Computed values

cubic Ga3AlP4 (P-43m), substitutional Pt on the Al site, chemically ordered alloy, elemental reservoirs (Δμi = 0 for all species) by HSE (remark: a hybrid suits this metal reservoir poorly; not checked against measurements) => formation energy at the VBM for charge state +1 1.66 eV, formation energy at the VBM for charge state -2 5.00 eV, formation energy at the VBM for charge state -3 7.21 eV
rhombohedral lanthanum aluminate, La monovacancy, net magnetization 5 μB (q = +2), 4 μB (q = +1) by HISS (remark: from an extrapolated curve; such values missed their lab check) => structural relaxation energy of the q = +2 state from the atomic positions of the q = +1 state 1.31 eV, Huang–Rhys factor for lattice relaxation after the charge-state change +1 → +2, evaluated in charge state +2 40
the aqueous cleavage of the Ta-O bond of TaO(OH)2-OTaO(OH)2 (a cluster model of Ta2O5) by HF2⁻, 1 further explicit water, etchant at 1 mol/L, a path on which the metal first binds the new group by ωB97M-V/C-PCM//B3LYP-D4 (remark: this method missed its lab check; the metal has fewer neighbors than in many solids, so may react far more easily than its film; the metal may hold too few waters; with so few waters the barrier may be far off; ωB97M-V's barriers on metals are below measured ones; forms with a further bridge, which can be much lower, were left out) => free energy of activation ΔG_act (25 °C, max. rise from reactants or any prior minimum) 77.8 kJ mol⁻¹, log10(k_Eyring/s⁻¹) per bond at 25 °C with 1 mol/L etchant -0.8
aqueous half-reaction [Ir(NH3)3(H2O)3]⁴⁺ + e⁻ ⇌ [Ir(NH3)3(H2O)3]³⁺ by r2SCAN-D4/SMD//B3LYP-D4 with 12 explicit outer waters (remark: the method's mean absolute error on like measurements is 0.30 V; a species often fell apart among outer waters) => E°_red (vs. SHE) 1.77 V
gas-phase dissociative electron attachment e⁻ + ZrCl3(OEt) → ZrCl2(OEt) + Cl⁻ by CCSD(T)//ωB97X-D3(BJ) (remark: not checked against measurements) => 0 K thermochemical threshold energy 1.47 eV
F_N substitutional defect near the Al2O3/GaN(0001) interface, 0.4 Å into the GaN from its (0001) gallium-face interface with Al2O3 (interface 1) by HISS (remark: one site in one model; includes a wider rearrangement of the stack; the same calculation in HSE06 missed its lab check) => energy of the +2/0 transition level relative to the valence-band edge of GaN 2.66 eV, energy of the 0/-2 transition level relative to the valence-band edge of GaN 3.95 eV
rhombohedral bismuth telluride (R-3m), Ru interstitial defect by DD-RSH-CAM (remark: a lower state may be missing; a charge may not be stable; this method missed its lab check) => upper limit of the stable charge-state range 2 e
a shorted capacitor of polar (Pca21) ZrO2 (111) between Ru(0001) electrodes, 6 cation planes thick, hcp Ru strained to fit the film, abrupt single-domain model, polarization counted from cubic fluorite, with 1/2 O removed for each outermost cation at its top interface, at the top electrode by PBEsol on r2SCAN+rVV10 geometries (remark: the same calculation in r2SCAN+rVV10 missed its lab check; includes any change in the interface's bonding) => change in electron Schottky barrier height on polarization reversal (P away from minus toward the electrode) 0.00 eV
amorphous In-Ga-Zn-O (In:Ga:Zn = 1:4:1), O atom (bonded to 2 In and 2 Ga; 3.33 Å from the defect) at an O vacancy holding two H (charge +2; as one H on metal and a hydroxyl; the missing O was bonded to 1 In, 1 Ga and 2 Zn; nearest metals Zn at 1.9 Å, Zn at 2.0 Å, Ga at 2.2 Å, In at 2.4 Å and Ga at 3.5 Å) by r²SCAN (remark: not checked against measurements; a learned potential made the glass; the structure isn't a minimum in HSE06; without the cell's charged background, about 0.2 eV higher per unit of positive charge; with the core hole its sign may differ) => ΔEB(O 1s, initial state) with respect to the pristine-film O average 0.58 eV, change in the atom's initial-state O 1s binding energy on introducing the defect 0.18 eV
an O vacancy near the interface of HfO2 on GaAs(110), 3.2 Å into the amorphous HfO2 from interface 1, the upper (110) face of GaAs against HfO2, at a site bonded to 4 Hf by HISS (remark: one site in one model; shallow levels aren't counted; a lower structure may be missing) => most stable defect charge state with the Fermi energy at the valence-band maximum of GaAs 2 e, stable defect charge state at EF = EC of GaAs 0.00 e
zinc-blende gallium phosphide, As interstitial defect, -1 charge state, excluding phonon scattering by free carriers by HSE06 (partly with r2SCAN force constants) + T-matrix and Boltzmann transport (remark: the same calculation in r2SCAN missed its lab check on dopants that give free carriers; the defect's scattering is probably a little low; from a small supercell, whose images affect the defect strongly) => threshold defect concentration (10% decrease in lattice thermal conductivity κ_lat, 300 K) 4.5e+17 per cm³, threshold defect concentration (50% decrease in lattice thermal conductivity κ_lat, 300 K) 9.6e+18 per cm³
amorphous SiO2 with 1.4 free OH per nm², top Si atom (originally bonded to 4 O) carrying 3 acnac (the surface has 3 H on its O atoms; acnac = 4-iminopent-2-en-2-olate), surface area of 1.45 nm² per cell by r2SCAN+rVV10 (remark: a state is an ion pair, not a neutral adsorbed molecule; a state may be metastable; another Si also takes a fifth neighbour, which the equation doesn't show; crowded by its periodic images; one patch of a glass that a learned potential made; the site is in a strained three-membered ring; the surface is metastable, as it has a lower form) => outward displacement Δz of the silicon atom 2.98 Å
O interstitial (O_i) near the interface, m-HfO2(001) on a-SiO2, 6.3 Å into the monoclinic HfO2 from interface 1, bonded to 3 Hf + 1 O at charge +2, bonded to 3 Hf at charge -2 by r²SCAN (remark: one site in one model; shallow levels aren't counted; the defect moves or rebonds away from this site; its depth differs with its charge) => favoured charge state with the Fermi level at the valence band edge of monoclinic HfO2 2 e, stable charge with the Fermi level at the CBM of monoclinic HfO2 -2 e
O vacancy defect near the interface of an amorphous SiO2 film with a β-Ga2O3(-201) substrate, 3.0 Å into the β-Ga2O3 from interface 2, at a site bonded to 4 Ga, Fermi level at the VBM of β-Ga2O3, against O2 molecules by HISS (remark: one site in one model; includes a wider rearrangement of the stack; not converged with the cell's size; not checked against measurements) => defect formation energy E_f for q = +2 -2.51 eV
zinc-blende indium phosphide, substitutional Pt on the In site, charge +1, spin 1, about Cs symmetry, nucleus: P with 1 Pt at 2.32 Å and 3 In at 2.61 to 2.64 Å, 2.32 Å from the atom with the most spin by DD-PBE0 on HSE06 geometries (remark: the ground state is unsure; rough, as it's sensitive to the k-mesh; the isotropic part lacks core polarization) => A_iso(³¹P) 14.2 MHz, dipolar ³¹P hyperfine coupling T (A∥ = A_iso + 2T) -9.04 MHz
amorphous In-Zn-O with In:Zn = 1:1, O atom (bonded to 2 In and 2 Zn; 3.62 Å from the defect) at an O vacancy with one H 4.1 Å away (charge -1; as H on metal; the missing O was bonded to 2 In and 2 Zn; the metals nearest to the vacant site are Zn at 1.6 Å, In at 1.8 Å, In at 2.5 Å, In at 3.1 Å and Zn at 3.3 Å) by HSE06 on r2SCAN geometries (remark: such values missed their lab check; a learned potential made the glass; metals trap two of the electrons, and in HSE06 such forms are almost never as stable as charge +1) => oxygen-17 quadrupolar coupling C_Q 1.98 MHz
cubic gallium arsenide, As antisite on the Ga site neighboring substitutional Cu on the Ga site, ground-state structure at each charge state q by HSE => ΔEf (q = 0) at a hydrostatic volume change ΔV/V0 = -1.5% -13 meV, ΔEf (q = 0) at a hydrostatic volume change ΔV/V0 = +1.5% 11 meV, formation energy shift for q = 0 under -2% in-plane biaxial strain on (001), energetically preferred orientation -32 meV, formation energy shift for q = 0 under +2% in-plane biaxial strain on (001), energetically preferred orientation 5 meV, strain-induced shift in formation energy for the lowest-energy defect orientation, uniaxial stress along [110], -1% strain, q = 0 -7 meV, strain-induced shift in formation energy for the lowest-energy defect orientation, uniaxial stress along [110], +1% strain, q = 0 2 meV
a-TiSi2O6, one Xe atom, energetically preferred site in one glass model, centered 3.02 Å from the nearest atom of the unperturbed network, closest approach Xe–O at 3.22 Å by r2SCAN on r2SCAN+rVV10 geometries (remark: not checked against measurements; a learned potential made the glass) => insertion energy (from the gas phase, negative when bound) 0.19 eV
p(2×2) asymmetric-dimer phase of clean Si0.5Ge0.5(100), Zn atom (in C2H5Zn; bonded to C, and to Ge of the surface) of reacted ZnEt2 (split into C2H5Zn (on Ge) and C2H5 (on Si)), at a coverage of 0.82/nm² by r2SCAN ΔSCF on r2SCAN+rVV10 geometries (remark: not checked against measurements; one random arrangement of the alloy; other products may be lower) => ΔEB(Zn 2p3/2) relative to Zn bonded to 2 C in gas-phase DEZ -0.95 eV, initial-state part of the Zn 2p3/2 shift (relative to Zn bonded to 2 C in gaseous ZnEt2) 1.15 eV, final-state (screening) part of the Zn 2p3/2 shift (relative to Zn bonded to 2 C in gaseous ZnEt2) -2.10 eV
amorphous In-Zn-O with In:Zn = 2:1, O atom (bonded to 2 In and 1 Zn; to 2 In and 2 Zn without the defect; 3.45 Å from the defect) at interstitial H (charge -1; as a hydroxyl; nearest metals Zn at 2.3 Å, In at 2.5 Å, In at 2.7 Å, In at 2.8 Å and In at 2.9 Å) by HSE06 on r2SCAN geometries (remark: such values missed their lab check; a learned potential made the glass; it may ionize in a larger cell; metals trap two of the electrons, and in HSE06 such forms are almost never as stable as charge +1) => oxygen-17 quadrupolar coupling C_Q 5.36 MHz
antipolar orthorhombic Pbca Hf0.5Zr0.5O2 with cation fractions of 6.25% lanthanum and 6.25% tantalum, on a (001) polar-phase template at -2% epitaxial strain, in its own energetically favored orientation, one Hf14Zr14La2Ta2O64 quasirandom configuration by r2SCAN+rVV10 => Q_Bader(La), mean 2.15 e, Q_Bader(Hf), mean 2.73 e, Q_Bader(Zr), mean 2.69 e, Q_Bader(Ta), mean 3.04 e, Q_Bader(O), mean -1.35 e
diamond cubic Si (Fd-3m), Te on Si's site next to Te on Si's site, charge +1, spin 1/2, about C3v symmetry, nucleus: Si with 4 Si at 2.34 to 2.36 Å, 5.75 Å from the atom with the most spin, mean of 3 alike by HSE (remark: probably depends on the cell's size) => local spin population from Voronoi analysis 0.004 electrons, s-orbital spin population in the atom's PAW sphere 0.002 electrons, Np↑ − Np↓ in the atom's PAW sphere 0.001 electrons
orthorhombic disilicon dinitride oxide (Cmc21), substitutional Al on the Si site neighboring substitutional B on the Si site, charge -1, spin 1/2, about C1 symmetry, nucleus: O with 1 B at 1.46 Å and 1 Si at 1.61 Å, 2.42 Å from the atom with the most spin by PBEsol on HSE06 geometries => isotropic part of the ¹⁷O hyperfine tensor -17.3 MHz, ¹⁷O dipolar hyperfine coupling T (A∥ = a_iso + 2T) -9.68 MHz, ¹⁷O quadrupole coupling constant -5.79 MHz, local spin population from Voronoi analysis 0.059 electrons
t-phase HfO2 (P42/nmc) with 6.25% Lu (cation-site basis) and 1.56% compensating O vacancies (O-site basis), on a (001) polar-phase template at -2% epitaxial strain, in its own energetically favored orientation, one Hf30Lu2O63 quasirandom configuration by LDA (remark: not checked against measurements) => mean optical dielectric constant 5.18